When Ga2Mg3Bi3 (Fmmm, no. 69) is calculated with GGA-PBEsol, the E_form is -0.06 eV atom⁻¹.
When SrCa5Ir2O12 (P1) is calculated with GGA-PBEsol (remark: doubtful), the E_form is -2.19 eV atom⁻¹.
When Fe2Al (I41/amd) is calculated with HSE (remark: doubtful: it includes the strain energy of another functional's geometry), the E_form is -0.12 eV atom⁻¹.
We ran MACE-MPA-0 (machine-learned potential) on NaBaNb2O6 (P4/mmm, no. 123) and found that its E_form is -2.75 eV atom⁻¹.
When Ta2VO6 (Cm) is calculated with GGA-PBEsol, the E_form is -2.71 eV atom⁻¹.
We ran r2SCAN-L on Zr6RuSi2 (P-62m, no. 189) and found that its E_form is -0.55 eV atom⁻¹.
When Rh5Sn (C2/m, no. 12) is calculated with r²SCAN, the E_form is -0.13 eV atom⁻¹.
When Au4Ag2Cd2Sn (C2/m, no. 12) is calculated with r2SCAN+SOC (remark: doubtful: it includes the strain energy of another functional's geometry), the E_form is -0.08 eV atom⁻¹.